{"compound": "orthorhombic hafnium oxide", "space_group": "Pca21, No. 29", "system": "defect pair of O-site N and Hf-site Al, charge +1, spin 1/2, on the O site with 3 Hf at a mean 2.10 Å, about C1 symmetry, nucleus: Hf with 7 O at 2.05 to 2.27 Å, 3.06 Å from the atom with the most spin", "method": "r2SCAN on HSE06 geometries", "remark": "the electron may be partly the host's own; the isotropic part lacks core polarization", "A_iso(¹⁷⁷Hf) [MHz]": 28.0, "¹⁷⁷Hf dipolar HFC A_dip (A∥ = A_iso + 2A_dip) [MHz]": 2.16}